DFT results

compound, space group, method, remark, E_form [eV/atom]
ZrIr3Ge2Si2, Pm, mBEEF, doubtful: it includes the strain energy of another functional's geometry, -0.42
AgSn2Se3, No. 71, TPSS, doubtful: it includes the strain energy of another functional's geometry, -0.36
Rb6O2ClBr, Cmmm, DFT-r2SCAN, -, -1.51
Ba4Al6O12Se, No. 217, MACE-MPA-0 (machine-learned potential), -, -3.10
La2PbI2, No. 166, rev-vdW-DF2, -, -1.35
SnGeSi4N8, No. 6, WC, doubtful: it includes the strain energy of another functional's geometry, -0.80
BaErP2O8, No. 164, DFT-r2SCAN, -, -2.99
FeGe2C6P6, No. 162, r²SCAN+rVV10, -, 1.15
USn, No. 194, DFT-PBEsol, -, 0.51
CuYS2, No. 115, DFT (LDA), -, -1.29
Ti4CN, No. 65, DFT-PBEsol, -, -1.11
TaCoSi, No. 166, optB86b-vdW, doubtful: it includes the strain energy of another functional's geometry, -0.19